Relaxed structures from a DFT study of the ligand transfer F* + Sn(acac)2 → acac* + SnF(acac), which hands acac to a top Mg atom (originally bonded to 5 F) on MgF2(110)

They can include metastable forms and reference structures, such as a clean host or a free molecule. Learned potentials proposed many of the starting structures, and made any amorphous part.

A slab (C10F96H14Mg48O4Sn), relaxed in r2SCAN+rVV10 with the first 40 atoms held:
173
Lattice="13.0206 0 0 6.5103 12.1487 0 0 0 27.5" pbc="T T F"
F 0.002 -0.001 6
F 6.512 -0.001 6
F 6.512 3.036 6
F 13.023 3.036 6
F 6.512 6.074 6
F 13.022 6.073 6
F 6.512 9.111 6
F 13.022 9.111 6
Mg 6.51 1.518 7.135
Mg 13.02 1.518 7.135
Mg 6.51 4.555 7.135
Mg 13.02 4.555 7.135
Mg 6.51 7.592 7.135
Mg 13.02 7.592 7.135
Mg 6.51 10.629 7.135
Mg 13.02 10.629 7.135
F 2.028 1.517 7.167
F 4.482 1.518 7.162
F 8.538 1.517 7.167
F 10.992 1.518 7.162
F 4.481 4.555 7.162
F 8.538 4.554 7.167
F 10.992 4.554 7.162
F 15.048 4.555 7.167
F 4.481 7.592 7.162
F 8.538 7.591 7.167
F 10.992 7.591 7.162
F 15.048 7.592 7.167
F 8.538 10.629 7.167
F 10.992 10.629 7.162
F 15.048 10.629 7.167
F 17.503 10.629 7.162
Mg 3.255 -0.001 7.346
Mg 9.765 -0.001 7.346
Mg 3.255 3.036 7.346
Mg 9.765 3.036 7.346
Mg 3.255 6.074 7.346
Mg 9.765 6.073 7.346
Mg 9.765 9.11 7.346
Mg 16.275 9.111 7.346
F 6.508 -0.001 8.545
F 13.018 0 8.546
F 6.507 3.037 8.547
F 13.017 3.035 8.546
F 6.508 6.07 8.542
F 13.018 6.073 8.548
F 6.506 9.112 8.548
F 13.015 9.111 8.545
F 3.262 0.017 9.259
F 9.767 3.035 9.255
F 3.265 3.054 9.283
F 3.263 6.053 9.283
F 9.766 6.074 9.255
F 9.774 9.113 9.254
F 16.278 9.094 9.258
F 16.279 12.145 9.254
F 1.295 1.516 10.535
F 5.223 1.514 10.55
F 7.814 1.513 10.513
Mg 9.768 1.514 10.52
F 11.72 1.511 10.525
Mg 6.514 3.032 10.518
Mg 13.023 3.036 10.521
F 7.812 4.553 10.521
Mg 9.767 4.555 10.521
F 11.718 4.554 10.52
Mg 6.513 6.082 10.507
Mg 13.025 6.071 10.526
F 5.219 7.597 10.538
F 7.815 7.602 10.505
Mg 9.766 7.595 10.523
F 11.719 7.593 10.525
F 14.313 7.595 10.536
Mg 6.51 9.114 10.531
Mg 13.02 9.108 10.52
F 7.81 10.629 10.517
Mg 9.766 10.635 10.514
F 11.724 10.63 10.53
F 14.318 10.625 10.518
Mg 16.276 10.623 10.515
F 18.234 10.634 10.531
Mg 6.515 12.147 10.522
Mg 13.024 12.144 10.52
Mg 3.258 1.538 10.563
Mg 3.258 4.552 10.639
F 5.228 4.553 10.578
F 14.315 4.552 10.554
Mg 16.276 7.572 10.565
F 9.746 0 11.801
F 9.761 3.032 11.798
F 9.756 6.073 11.801
F 9.762 9.113 11.799
F 16.279 9.135 11.792
F 9.76 12.128 11.794
F 3.261 3 11.877
F 16.27 6.101 11.87
F 6.601 3.005 12.514
F 12.963 3.021 12.497
F 6.6 6.115 12.479
F 12.967 6.08 12.504
F 6.543 9.129 12.521
F 12.994 9.12 12.509
F 6.509 12.134 12.511
F 13.065 12.134 12.508
Mg 3.257 0.009 13.695
Mg 9.797 3.032 13.699
F 4.551 4.56 13.716
Mg 9.764 6.076 13.706
Mg 9.763 9.117 13.706
Mg 16.29 9.095 13.696
Mg 16.261 12.139 13.706
F 4.525 1.472 13.839
F 15.012 4.526 13.775
Mg 6.52 4.588 13.773
F 4.52 7.625 13.835
F 15.022 7.637 13.83
F 2.02 1.496 13.893
Mg 6.509 1.495 13.896
F 10.987 1.494 13.881
Mg 13.023 1.515 13.876
Mg 3.29 3.05 13.897
F 8.542 4.532 13.913
F 10.992 4.565 13.903
Mg 13.037 4.551 13.89
Mg 3.263 6.064 13.882
Mg 6.508 7.605 13.928
F 8.544 7.595 13.926
F 10.991 7.598 13.904
Mg 13.026 7.589 13.892
Mg 6.514 10.634 13.932
F 8.544 10.636 13.921
F 10.998 10.63 13.909
Mg 13.025 10.609 13.902
F 15.05 10.617 13.913
F 17.505 10.636 13.911
F 8.536 1.538 13.964
F 12.959 3.024 15.04
F 6.532 6.032 15.024
F 13.023 0.019 15.069
F 6.39 3.091 15.052
F 13.016 6.073 15.054
F 6.53 9.119 15.083
F 13.015 9.101 15.077
F 13.044 12.13 15.051
O 16.203 5.986 15.866
O 3.462 3.137 15.985
H 1.472 1.376 16.365
C 2.374 3.269 16.737
C 15.315 5.776 16.73
H 14.371 7.684 16.667
Sn 5.322 3.843 17.063
C 14.871 4.48 17.119
C 1.776 1.992 17.214
H 12.735 11.383 17.16
O 5.986 1.833 17.401
C 14.719 6.969 17.415
H 2.53 1.426 17.77
H 13.92 2.156 17.836
H 14.019 4.445 17.782
H 15.509 7.452 17.997
H 13.894 6.709 18.074
C 12.952 11.805 18.143
H 14.027 11.998 18.155
C 5.717 0.956 18.292
H 12.701 11.097 18.93
O 4.225 3.394 18.959
C 4.828 1.135 19.358
C 4.143 2.323 19.641
H 4.684 0.301 20.029
H 2.217 2.607 20.48
C 3.229 2.385 20.829
H 3.219 1.461 21.402
H 3.53 3.215 21.47

A slab (C10F96H14Mg48O4Sn), relaxed in r2SCAN+rVV10 with the first 40 atoms held:
173
Lattice="13.0206 0 0 6.5103 12.1487 0 0 0 27.5" pbc="T T F"
F 0.002 -0.001 6
F 6.512 -0.001 6
F 6.512 3.036 6
F 13.023 3.036 6
F 6.512 6.074 6
F 13.022 6.073 6
F 6.512 9.111 6
F 13.022 9.111 6
Mg 6.51 1.518 7.135
Mg 13.02 1.518 7.135
Mg 6.51 4.555 7.135
Mg 13.02 4.555 7.135
Mg 6.51 7.592 7.135
Mg 13.02 7.592 7.135
Mg 6.51 10.629 7.135
Mg 13.02 10.629 7.135
F 2.028 1.517 7.167
F 4.482 1.518 7.162
F 8.538 1.517 7.167
F 10.992 1.518 7.162
F 4.481 4.555 7.162
F 8.538 4.554 7.167
F 10.992 4.554 7.162
F 15.048 4.555 7.167
F 4.481 7.592 7.162
F 8.538 7.591 7.167
F 10.992 7.591 7.162
F 15.048 7.592 7.167
F 8.538 10.629 7.167
F 10.992 10.629 7.162
F 15.048 10.629 7.167
F 17.503 10.629 7.162
Mg 3.255 -0.001 7.346
Mg 9.765 -0.001 7.346
Mg 3.255 3.036 7.346
Mg 9.765 3.036 7.346
Mg 3.255 6.074 7.346
Mg 9.765 6.073 7.346
Mg 9.765 9.11 7.346
Mg 16.275 9.111 7.346
F 6.509 -0.001 8.548
F 13.019 0.002 8.542
F 6.51 3.037 8.547
F 13.02 3.036 8.547
F 6.509 6.073 8.546
F 13.019 6.073 8.546
F 6.511 9.109 8.548
F 13.022 9.11 8.546
F 3.25 0.019 9.282
F 3.248 3.018 9.283
F 9.767 3.037 9.255
F 3.252 6.056 9.26
F 9.766 6.076 9.254
F 9.767 9.127 9.258
F 16.27 9.107 9.254
F 16.279 12.147 9.255
Mg 6.507 0.001 10.527
F 7.813 1.518 10.518
Mg 9.765 1.517 10.521
F 11.72 1.519 10.524
Mg 6.508 3.036 10.521
Mg 13.018 3.041 10.518
F 5.216 4.556 10.538
F 7.811 4.561 10.523
Mg 9.764 4.558 10.52
F 11.718 4.559 10.516
F 14.309 4.558 10.548
Mg 6.506 6.074 10.522
Mg 13.017 6.077 10.521
F 5.211 7.591 10.521
F 7.808 7.587 10.529
Mg 9.766 7.598 10.515
F 11.724 7.595 10.523
F 14.318 7.591 10.529
Mg 16.276 7.586 10.515
Mg 6.512 9.106 10.531
Mg 13.022 9.113 10.521
F 7.803 10.624 10.536
F 11.729 10.626 10.54
F 14.323 10.628 10.523
Mg 16.276 10.626 10.523
F 18.227 10.618 10.508
Mg 6.509 12.139 10.507
F 1.283 1.519 10.576
Mg 3.253 1.52 10.639
F 5.217 1.52 10.557
Mg 3.253 4.534 10.564
Mg 9.766 10.649 10.565
F 9.77 3.04 11.797
F 9.784 6.072 11.8
F 16.281 6.093 11.795
F 9.761 9.086 11.792
F 16.279 9.107 11.8
F 16.285 12.147 11.801
F 3.248 3.072 11.877
F 9.771 12.12 11.87
F 6.571 3.05 12.497
F 12.934 3.066 12.513
F 6.515 6.086 12.511
F 12.981 6.086 12.51
F 6.482 9.092 12.521
F 13.052 9.101 12.51
F 13.078 12.14 12.505
F 19.446 12.106 12.478
F 1.961 1.509 13.719
Mg 9.736 3.04 13.699
Mg 3.256 6.063 13.697
Mg 9.782 6.082 13.706
Mg 9.754 9.125 13.696
Mg 16.28 9.103 13.706
Mg 16.279 12.144 13.706
F 4.521 1.546 13.775
Mg 13.013 1.483 13.77
F 15.008 4.601 13.842
F 8.504 10.596 13.839
F 11.022 10.583 13.829
Mg 3.252 0.008 13.885
Mg 6.496 1.521 13.889
F 8.542 1.507 13.905
F 10.991 1.54 13.911
Mg 3.22 3.021 13.897
F 4.493 4.575 13.893
Mg 6.511 4.557 13.874
F 8.546 4.578 13.882
Mg 13.024 4.576 13.898
F 4.479 7.585 13.921
Mg 6.51 7.587 13.932
F 8.539 7.585 13.913
F 10.994 7.603 13.911
Mg 13.018 7.611 13.903
F 15.046 7.59 13.912
Mg 6.516 10.616 13.927
Mg 13.018 10.631 13.893
F 15.053 10.622 13.907
F 17.5 10.626 13.925
F 10.997 4.534 13.962
F 13 0.039 15.022
F 6.576 3.048 15.039
F 6.517 0 15.054
F 13.141 2.979 15.052
F 6.511 6.052 15.069
F 12.999 6.09 15.056
F 6.494 9.103 15.083
F 13.027 9.119 15.078
O 3.338 0.086 15.869
O 3.044 2.93 15.982
H 5.072 4.682 16.358
C 4.231 0.302 16.727
C 4.135 2.807 16.734
H 11.655 10.526 16.671
C 4.669 1.601 17.113
Sn 1.188 2.203 17.055
C 4.723 4.09 17.207
H 13.26 6.777 17.172
O 13.54 4.206 17.42
C 11.346 11.263 17.414
H 3.951 4.675 17.714
H 5.524 1.641 17.773
H 5.571 3.932 17.87
H 10.571 10.806 18.037
H 12.197 11.527 18.036
C 13.097 6.38 18.175
C 13.823 5.08 18.311
H 12.023 6.191 18.252
O 2.295 2.637 18.948
H 13.392 7.103 18.932
C 14.725 4.895 19.364
C 2.391 3.705 19.632
H 14.881 5.727 20.036
H 4.338 3.443 20.422
C 3.331 3.638 20.8
H 3.063 2.79 21.432
H 3.338 4.552 21.39

A slab (C10F96H14Mg48O4Sn), relaxed in r2SCAN+rVV10 with the first 40 atoms held:
173
Lattice="13.0206 0 0 6.5103 12.1487 0 0 0 27.5" pbc="T T F"
F 0.002 -0.001 6
F 6.512 -0.001 6
F 6.512 3.036 6
F 13.023 3.036 6
F 6.512 6.074 6
F 13.022 6.073 6
F 6.512 9.111 6
F 13.022 9.111 6
Mg 6.51 1.518 7.135
Mg 13.02 1.518 7.135
Mg 6.51 4.555 7.135
Mg 13.02 4.555 7.135
Mg 6.51 7.592 7.135
Mg 13.02 7.592 7.135
Mg 6.51 10.629 7.135
Mg 13.02 10.629 7.135
F 2.028 1.517 7.167
F 4.482 1.518 7.162
F 8.538 1.517 7.167
F 10.992 1.518 7.162
F 4.481 4.555 7.162
F 8.538 4.554 7.167
F 10.992 4.554 7.162
F 15.048 4.555 7.167
F 4.481 7.592 7.162
F 8.538 7.591 7.167
F 10.992 7.591 7.162
F 15.048 7.592 7.167
F 8.538 10.629 7.167
F 10.992 10.629 7.162
F 15.048 10.629 7.167
F 17.503 10.629 7.162
Mg 3.255 -0.001 7.346
Mg 9.765 -0.001 7.346
Mg 3.255 3.036 7.346
Mg 9.765 3.036 7.346
Mg 3.255 6.074 7.346
Mg 9.765 6.073 7.346
Mg 9.765 9.11 7.346
Mg 16.275 9.111 7.346
F 6.504 0.001 8.538
F 6.504 3.036 8.54
F 13.016 3.037 8.546
F 6.505 6.072 8.545
F 13.016 6.072 8.545
F 6.503 9.111 8.548
F 13.013 9.11 8.545
F 19.526 12.147 8.548
F 3.267 0.017 9.29
F 3.27 3.021 9.288
F 9.774 3.037 9.253
F 3.268 6.052 9.264
F 9.775 6.078 9.251
F 9.773 9.139 9.262
F 16.289 9.102 9.254
F 16.284 12.144 9.253
F 1.298 1.515 10.544
F 7.815 1.516 10.503
Mg 9.771 1.514 10.52
F 11.723 1.517 10.528
Mg 6.516 3.04 10.5
Mg 13.031 3.035 10.518
F 7.816 4.559 10.501
Mg 9.771 4.559 10.518
F 11.726 4.559 10.534
F 14.321 4.557 10.528
Mg 6.519 6.079 10.517
Mg 13.03 6.074 10.52
F 5.216 7.589 10.541
F 7.81 7.598 10.509
Mg 9.768 7.606 10.509
F 11.726 7.589 10.535
F 14.323 7.592 10.506
Mg 16.278 7.58 10.518
Mg 6.514 9.112 10.528
Mg 13.023 9.106 10.523
F 7.807 10.628 10.541
F 11.731 10.625 10.549
F 14.325 10.618 10.496
Mg 16.279 10.62 10.518
F 18.232 10.625 10.533
Mg 6.517 12.147 10.525
Mg 13.024 12.139 10.496
Mg 3.259 1.518 10.639
F 5.229 1.519 10.572
Mg 3.261 4.534 10.58
F 5.225 4.56 10.558
Mg 9.768 10.66 10.59
F 9.757 3.037 11.79
F 9.741 6.08 11.788
F 16.255 6.098 11.813
F 9.757 9.086 11.798
F 16.269 9.104 11.8
F 16.26 12.137 11.793
F 3.25 3.057 11.892
F 9.767 12.146 11.904
F 13.017 3.044 12.49
F 6.601 3.053 12.48
F 6.577 6.094 12.506
F 13.042 6.091 12.506
F 6.498 9.094 12.521
F 13.075 9.089 12.512
F 13.109 12.114 12.465
F 19.499 12.132 12.504
Mg 9.815 3.034 13.693
Mg 3.268 6.069 13.727
Mg 9.756 6.084 13.691
Mg 9.772 9.128 13.705
Mg 16.281 9.099 13.705
Mg 16.281 12.132 13.697
F 4.555 1.531 13.828
Mg 6.548 1.491 13.751
F 4.54 4.605 13.767
F 10.993 4.586 13.83
F 8.52 10.611 13.834
F 11.037 10.601 13.797
F 2.011 1.55 13.889
F 8.558 1.529 13.897
F 10.999 1.484 13.852
Mg 13.04 1.496 13.882
Mg 3.288 3.044 13.908
F 8.551 4.535 13.938
Mg 6.525 4.566 13.857
Mg 13.017 4.56 13.868
F 15.039 4.583 13.929
F 4.499 7.594 13.917
Mg 6.523 7.595 13.92
F 8.543 7.597 13.932
F 10.995 7.592 13.884
Mg 13.021 7.592 13.923
Mg 6.521 10.625 13.908
Mg 13.024 10.614 13.891
F 15.056 10.616 13.921
F 17.508 10.612 13.906
Mg 3.27 0.012 13.959
F 15.056 7.591 13.955
F 6.541 0.029 14.997
F 6.47 2.99 15.004
F 12.832 3.027 14.997
F 6.529 6.052 15.06
F 12.979 6.062 15.058
F 6.531 9.108 15.087
F 12.99 9.116 15.075
F 6.514 12.139 15.058
O 3.466 0.089 16.004
O 3.629 3.187 15.989
H 8.724 9.794 16.046
H 10.535 9.654 16.052
H 14.167 3.535 16.308
C 9.644 9.953 16.62
C 3.151 4.201 16.683
Sn 5.236 1.968 16.889
H 14.282 5.214 16.881
C 14.712 4.215 16.952
C 9.784 11.419 16.961
C 3.944 5.207 17.197
H 5.78 7.188 17.397
C 5.322 5.092 17.509
H 9.594 9.327 17.508
O 5.929 3.988 17.55
H 3.436 6.085 17.58
H 7.134 6.136 17.881
H 14.596 3.867 17.984
C 6.065 6.307 17.97
C 9.668 11.756 18.32
O 3.63 1.951 18.438
C 3.191 0.868 18.94
H 5.825 6.486 19.023
H 9.402 10.934 18.97
C 2.661 0.986 20.342
H 1.79 1.645 20.324
H 2.37 0.029 20.768
H 3.41 1.466 20.975

A slab (C5F95H7Mg48O2), relaxed in r2SCAN+rVV10 with the first 40 atoms held:
157
Lattice="13.0206 0 0 6.5103 12.1487 0 0 0 27.5" pbc="T T F"
F 0.002 -0.001 6
F 6.512 -0.001 6
F 6.512 3.036 6
F 13.023 3.036 6
F 6.512 6.074 6
F 13.022 6.073 6
F 6.512 9.111 6
F 13.022 9.111 6
Mg 6.51 1.518 7.135
Mg 13.02 1.518 7.135
Mg 6.51 4.555 7.135
Mg 13.02 4.555 7.135
Mg 6.51 7.592 7.135
Mg 13.02 7.592 7.135
Mg 6.51 10.629 7.135
Mg 13.02 10.629 7.135
F 2.028 1.517 7.167
F 4.482 1.518 7.162
F 8.538 1.517 7.167
F 10.992 1.518 7.162
F 4.481 4.555 7.162
F 8.538 4.554 7.167
F 10.992 4.554 7.162
F 15.048 4.555 7.167
F 4.481 7.592 7.162
F 8.538 7.591 7.167
F 10.992 7.591 7.162
F 15.048 7.592 7.167
F 8.538 10.629 7.167
F 10.992 10.629 7.162
F 15.048 10.629 7.167
F 17.503 10.629 7.162
Mg 3.255 -0.001 7.346
Mg 9.765 -0.001 7.346
Mg 3.255 3.036 7.346
Mg 9.765 3.036 7.346
Mg 3.255 6.074 7.346
Mg 9.765 6.073 7.346
Mg 9.765 9.11 7.346
Mg 16.275 9.111 7.346
F 6.508 0.003 8.548
F 6.509 6.07 8.548
F 6.503 9.109 8.549
F 13.013 9.112 8.549
F 6.506 3.036 8.554
F 13.015 3.036 8.552
F 13.015 6.074 8.551
F 19.526 12.147 8.551
F 3.269 0.015 9.259
F 9.768 0 9.257
F 3.272 3.036 9.275
F 9.768 3.036 9.257
F 3.268 6.057 9.259
F 9.769 6.073 9.258
F 9.775 9.106 9.254
F 16.286 9.115 9.254
Mg 0.007 -0.001 10.534
F 1.299 1.518 10.534
F 7.813 1.519 10.53
Mg 9.77 1.517 10.526
F 11.723 1.515 10.536
Mg 6.514 3.036 10.534
Mg 13.026 3.036 10.539
F 7.813 4.553 10.531
Mg 9.77 4.555 10.527
F 11.723 4.557 10.537
F 14.319 4.554 10.535
Mg 6.517 6.08 10.522
Mg 13.028 6.072 10.535
F 5.216 7.594 10.535
F 7.814 7.598 10.514
Mg 9.769 7.591 10.529
F 11.723 7.591 10.54
F 14.319 7.598 10.515
Mg 16.276 7.593 10.511
Mg 6.512 9.112 10.533
Mg 13.022 9.109 10.534
F 7.808 10.623 10.515
Mg 9.766 10.628 10.511
F 11.727 10.627 10.536
F 14.325 10.623 10.514
Mg 16.279 10.629 10.529
F 18.233 10.631 10.54
Mg 13.028 12.141 10.523
Mg 3.259 1.531 10.578
F 5.225 1.516 10.57
Mg 3.258 4.541 10.579
F 5.225 4.556 10.571
F 9.755 0.001 11.807
F 9.763 3.036 11.804
F 9.755 6.071 11.807
F 16.252 6.11 11.784
F 9.763 9.109 11.8
F 16.273 9.112 11.801
F 9.742 12.111 11.784
F 3.249 3.036 11.863
F 6.583 3.036 12.547
F 12.996 3.035 12.521
F 6.582 6.107 12.506
F 13.022 6.085 12.519
F 6.527 9.108 12.523
F 13.036 9.112 12.524
F 6.512 12.136 12.518
F 13.094 12.114 12.506
F 4.534 1.44 13.711
Mg 9.802 3.036 13.707
F 4.534 4.632 13.712
Mg 9.775 6.075 13.714
Mg 16.27 6.075 13.688
Mg 9.781 9.113 13.71
Mg 16.292 9.108 13.711
Mg 9.759 12.146 13.688
Mg 16.285 12.146 13.714
F 2.029 1.488 13.855
Mg 6.504 1.486 13.854
F 8.546 1.533 13.936
F 11.002 1.508 13.903
Mg 13.052 1.518 13.934
Mg 3.31 3.036 13.877
F 8.546 4.54 13.935
Mg 6.504 4.588 13.853
F 11.002 4.564 13.903
Mg 13.052 4.553 13.932
F 15.05 4.584 13.855
F 4.496 7.589 13.897
Mg 6.522 7.596 13.94
F 8.553 7.594 13.931
F 11.002 7.593 13.893
Mg 13.03 7.59 13.935
F 15.056 7.605 13.916
Mg 6.52 10.631 13.934
F 8.546 10.616 13.916
F 11.006 10.632 13.896
Mg 13.032 10.625 13.941
F 15.064 10.627 13.933
F 17.513 10.628 13.892
F 6.538 0.022 15.069
F 13.004 3.036 15.075
F 6.54 6.05 15.068
F 13.015 6.074 15.077
F 6.503 9.111 15.08
F 13.012 9.11 15.081
F 19.523 12.146 15.076
O 6.358 3.037 15.155
O 3.529 3.034 15.809
C 6.44 3.043 16.452
H 8.355 2.151 16.639
H 8.362 3.923 16.624
C 3.982 3.042 16.973
C 7.835 3.042 17.003
C 5.364 3.05 17.313
H 2.014 3.341 17.741
C 2.986 3.008 18.099
H 7.865 3.051 18.09
H 2.886 1.975 18.446
H 5.592 3.062 18.37
H 3.314 3.604 18.95

A slab (C10F96H14Mg48O4Sn), relaxed in r2SCAN+rVV10 with the first 40 atoms held:
173
Lattice="13.0206 0 0 6.5103 12.1487 0 0 0 27.5" pbc="T T F"
F 0.002 -0.001 6
F 6.512 -0.001 6
F 6.512 3.036 6
F 13.023 3.036 6
F 6.512 6.074 6
F 13.022 6.073 6
F 6.512 9.111 6
F 13.022 9.111 6
Mg 6.51 1.518 7.135
Mg 13.02 1.518 7.135
Mg 6.51 4.555 7.135
Mg 13.02 4.555 7.135
Mg 6.51 7.592 7.135
Mg 13.02 7.592 7.135
Mg 6.51 10.629 7.135
Mg 13.02 10.629 7.135
F 2.028 1.517 7.167
F 4.482 1.518 7.162
F 8.538 1.517 7.167
F 10.992 1.518 7.162
F 4.481 4.555 7.162
F 8.538 4.554 7.167
F 10.992 4.554 7.162
F 15.048 4.555 7.167
F 4.481 7.592 7.162
F 8.538 7.591 7.167
F 10.992 7.591 7.162
F 15.048 7.592 7.167
F 8.538 10.629 7.167
F 10.992 10.629 7.162
F 15.048 10.629 7.167
F 17.503 10.629 7.162
Mg 3.255 -0.001 7.346
Mg 9.765 -0.001 7.346
Mg 3.255 3.036 7.346
Mg 9.765 3.036 7.346
Mg 3.255 6.074 7.346
Mg 9.765 6.073 7.346
Mg 9.765 9.11 7.346
Mg 16.275 9.111 7.346
F 6.507 0 8.546
F 13.018 0 8.546
F 6.507 3.037 8.547
F 13.017 3.035 8.547
F 6.508 6.07 8.542
F 13.018 6.073 8.549
F 6.506 9.112 8.547
F 13.015 9.112 8.546
F 3.262 0.017 9.26
F 9.768 3.035 9.255
F 3.265 3.054 9.284
F 3.264 6.053 9.282
F 9.766 6.074 9.255
F 9.774 9.114 9.254
F 16.278 9.094 9.258
F 16.279 12.145 9.254
F 1.296 1.516 10.536
F 7.814 1.513 10.513
Mg 9.768 1.514 10.52
F 11.721 1.511 10.527
Mg 6.514 3.032 10.518
Mg 13.024 3.036 10.522
F 7.813 4.553 10.52
Mg 9.768 4.555 10.521
F 11.719 4.554 10.521
Mg 6.513 6.082 10.506
Mg 13.025 6.072 10.527
F 5.219 7.597 10.538
F 7.815 7.603 10.503
Mg 9.767 7.596 10.523
F 11.719 7.593 10.526
F 14.313 7.595 10.536
Mg 6.51 9.115 10.531
Mg 13.02 9.108 10.521
F 7.811 10.63 10.517
Mg 9.766 10.636 10.515
F 11.724 10.631 10.531
F 14.318 10.626 10.519
Mg 16.277 10.624 10.515
F 18.234 10.635 10.531
Mg 6.515 12.147 10.523
Mg 13.024 12.144 10.52
Mg 3.258 1.538 10.565
F 5.223 1.514 10.551
Mg 3.258 4.552 10.639
F 5.228 4.553 10.578
F 14.315 4.552 10.554
Mg 16.276 7.572 10.564
F 9.746 0 11.801
F 9.761 3.033 11.798
F 9.756 6.074 11.801
F 9.761 9.114 11.8
F 16.279 9.136 11.791
F 9.759 12.128 11.797
F 3.261 3 11.879
F 16.269 6.101 11.869
F 6.601 3.005 12.513
F 12.965 3.021 12.498
F 6.601 6.115 12.477
F 12.968 6.081 12.505
F 6.545 9.129 12.519
F 12.994 9.12 12.51
F 6.511 12.135 12.513
F 13.065 12.135 12.509
Mg 3.257 0.01 13.698
Mg 9.798 3.033 13.699
F 4.553 4.563 13.713
Mg 9.764 6.077 13.706
Mg 9.763 9.117 13.707
Mg 16.291 9.096 13.695
Mg 16.262 12.139 13.706
F 4.525 1.473 13.842
F 15.014 4.528 13.779
Mg 6.521 4.588 13.771
F 4.52 7.625 13.828
F 15.022 7.639 13.829
F 2.021 1.498 13.899
Mg 6.509 1.497 13.897
F 10.989 1.495 13.881
Mg 13.023 1.515 13.876
Mg 3.293 3.053 13.901
F 8.543 4.532 13.913
F 10.993 4.566 13.903
Mg 13.039 4.552 13.891
Mg 3.264 6.066 13.88
Mg 6.508 7.601 13.92
F 8.544 7.595 13.924
F 10.991 7.599 13.906
Mg 13.027 7.59 13.893
Mg 6.514 10.632 13.934
F 8.544 10.636 13.925
F 10.998 10.631 13.909
Mg 13.026 10.61 13.901
F 15.051 10.619 13.914
F 17.506 10.636 13.91
F 8.537 1.538 13.964
F 12.958 3.025 15.041
F 6.532 6.032 15.021
F 13.022 0.019 15.071
F 6.39 3.093 15.052
F 13.017 6.074 15.055
F 6.524 9.112 15.079
F 13.016 9.103 15.076
F 13.042 12.131 15.053
O 16.208 6 15.864
O 3.476 3.154 15.987
H 1.446 1.42 16.361
C 2.388 3.285 16.742
C 15.317 5.791 16.725
H 14.405 7.715 16.654
Sn 5.338 3.859 17.064
C 14.881 4.494 17.121
C 1.792 2.007 17.214
H 12.796 11.42 17.164
O 6.015 1.854 17.416
C 14.712 6.984 17.403
H 2.559 1.417 17.725
H 14.027 4.458 17.783
H 13.963 2.168 17.873
H 13.859 6.726 18.026
H 15.485 7.446 18.024
C 12.974 11.825 18.162
H 14.048 12.018 18.222
C 5.733 0.974 18.301
H 12.691 11.105 18.927
O 4.231 3.408 18.952
C 4.826 1.149 19.351
C 4.137 2.334 19.628
H 4.67 0.311 20.017
H 2.197 2.616 20.434
C 3.202 2.394 20.8
H 3.182 1.468 21.372
H 3.492 3.223 21.448
